Formula & Space group & Method & Remark & Formation energy [eV/atom] \\
\hline
AuBiW$_{2}$O$_{8}$ & I$\bar{4}$ & DFT-LDA & doubtful: it includes the strain energy of another functional's geometry & -1.83 \\
KTlH$_{2}$F$_{4}$ & I422 & MS1 & - & -1.90 \\
AgAlSSe & I2$_{1}$2$_{1}$2$_{1}$ & r2SCAN+D3(BJ)-ATM+SOC & doubtful: it includes the strain energy of another functional's geometry & -0.84 \\
YMgPd$_{6}$ & P4/mmm & SOGGA & - & -0.62 \\
Ba$_{2}$HfFeO$_{6}$ & Fm$\bar{3}$m & r2SCAN meta-GGA & - & -2.88 \\
TiReSSe3 & P3m1 & rVV10 & - & -0.58 \\
LaPtIrGe$_{2}$ & I$\bar{4}$m2 & LAK & - & -0.83 \\
RbKMg$_{2}$Sb$_{2}$ & P4mm & DFT-LDA & doubtful: it includes the strain energy of another functional's geometry & -0.62 \\
NbVIr2O8 & Immm & DFT-LDA & doubtful: it includes the strain energy of another functional's geometry & -2.08 \\
ScCu$_{2}$GaO$_{4}$ & P$\bar{3}$m1 & r2SCAN meta-GGA & - & -2.05 \\
TaNb$_{3}$AsBi$_{3}$ & Pmm2 & PET-OMat-S (machine-learned potential) & - & 0.21 \\
Ni$_{9}$Ga$_{2}$Ge & P$\bar{3}$m1 & PET-OMat-S (machine-learned potential) & - & -0.29 \\